Simulation summary

We ran r2SCAN+rVV10 on Ba8Si3GeO16 (No. 6) and found that its alloy formation enthalpy from the Pnma parent compounds Ba2SiO4 and Ba2GeO4 is 1.881 meV/atom.

We ran SevenNet-0 (machine-learned potential) on Ba4SiGeO8 (Pmn21) (remark: doubtful: the cell and its end members may not have kept one structure) and found that its alloy formation enthalpy from the Pnma parent compounds Ba2SiO4 and Ba2GeO4 is 3.143 meV/atom.